[HSE06 hybrid DFT] trigonal Cu2Pt3 (space group #164): calculated bandgap = 0.00 eV